DFT results

| Compound | Space group | Case | Functional | Remark | Ionization potential [eV] | measured |
|---|---|---|---|---|---|---|
| alpha-Ga<sub>2</sub>O<sub>3</sub> | R-3c, #167 | (0001) surface plane, 4.5 Å thick film | LDA | - | 6.53 | - |
| ZnAlNO | Pca2<sub>1</sub>, #29 | (100) surface plane, 8.2 Å thick film | OFR2 | - | 5.46 | - |
| SrAgBi | F-43m | (110) surface, 12.5 Å film | PBEsol | - | 3.63 | - |
| Ga4AlSb5 | I-4 | (100) surface, 14.5 Å film | WC | - | 4.72 | - |
| CaSiN<sub>2</sub> | I-42d, #122 | (110) surface plane, 5.5 Å thick film | PBEsol | - | 4.32 | - |
| Sr<sub>2</sub>Pb | Pnma, #62 | (001) surface plane, 10.1 Å thick film | PBEsol | - | 2.66 | - |
| GaS | C2/m, #12 | sheet, layer count 1 | r2SCAN+D3(BJ) | - | 6.20 | GaS (P63/mmc): ionisation energy 6.5 eV |
| Na<sub>3</sub>LiWO<sub>5</sub> | P-1, #2 | (100) surface plane, 10.4 Å thick film | GAM | - | 3.22 | - |
| Pb<sub>4</sub>SnSe<sub>5</sub> | C2/m, #12 | (100) surface plane, 12.4 Å thick film | N12 | - | 4.29 | - |
| K4AgCl5 | I4 | (100) surface, 14.3 Å film | PBEsol+D3 | - | 4.95 | - |
| CaTlTeI | - | bromine substitutional on iodine (Br<sub>I</sub>) in a sheet, substitution level 1/9 | r2SCAN | doubtful | 6.24 | - |
| Sr2SnI6 | C2/m | sheet, 2 layers | r2SCAN+D3(BJ) | - | 6.26 | - |
| Mg<sub>2</sub>AuGaSe<sub>4</sub> | I-42m, #121 | (100) surface plane, 8.9 Å thick film | r2SCAN | - | 6.13 | - |
| Ba<sub>2</sub>Sr<sub>2</sub>P<sub>2</sub>O | I4/mmm, #139 | (100) surface plane, 12.1 Å thick film | r2SCAN | - | 2.25 | - |
| ordered Cd<sub>0.6</sub>Zn<sub>0.4</sub>S<sub>0.6</sub>Te<sub>0.4</sub> | Cm, #8 | (010) surface plane, 4.2 Å thick film | HSE06 | - | 6.31 | - |
| Nb3ReSe8 | Cm | nanosheet, 1 layer thick | HSEsol | doubtful: this k-mesh is coarse for a metal | 5.76 | - |
| ZnSiO<sub>3</sub> | R3m, #160 | (11-20) surface plane, 6.3 Å thick film | HSE06 | - | 7.44 | - |
| Li2PdBr6 | P-31m | sheet, 3 layers | LDA | - | 7.05 | - |
| ordered GeS<sub>0.2</sub>Se<sub>0.6</sub>Te<sub>0.2</sub> | R3m, #160 | (11-20) surface plane, 7.9 Å thick film | LDA | - | 5.10 | - |
| LuCuO<sub>3</sub> | Pnma, #62 | (100) surface plane, 6.1 Å thick film | PBEsol | - | 6.10 | - |
| Li<sub>6</sub>NCl<sub>3</sub> | P-3m1, #164 | (11-20) surface plane, 7.2 Å thick film | HSE06 | - | 4.13 | - |
| wolframite-type MgMoO4 | P2/c | (010) surface, 17.1 Å film | PBEsol | - | 6.83 | - |
| Sb2STe2 | R-3m | sheet, 1 layer | HISS | - | 5.41 | - |
| BaOsFeO6 | P312 | (11-20) surface, 7.6 Å film | HSE06 | - | 5.95 | - |
| AsP | C2/m, #12 | sheet, layer count 1 | rVV10 | - | 5.86 | - |
| CdI2 | P-3m1 | sheet, 1 layer | LDA | - | 6.55 | - |
| BaV<sub>2</sub>O<sub>6</sub> | C2/m, #12 | (010) surface plane, 5.6 Å thick film | HISS | - | 8.87 | - |
| SrMgH<sub>4</sub> | Cmc2<sub>1</sub>, #36 | (010) surface plane, 19.9 Å thick film | r2SCAN | - | 5.08 | - |
| CaSn<sub>2</sub>Te<sub>3</sub> | P-3m1, #164 | (10-10) surface plane, 11.6 Å thick film | r2SCAN+rVV10 | - | 4.93 | - |
| KHgSe | - | (001) film, roughly 7 angstroms thick, using the ordered phase's crystallographic axes | optB88-vdW | - | 3.43 | - |
| Al3PAs2 | C2 | (100) surface, 11.9 Å film | HISS | - | 6.22 | - |
| RbAgH<sub>2</sub>Br<sub>4</sub> | I222, #23 | (010) surface plane, 4.0 Å thick film | r2SCAN | - | 6.22 | - |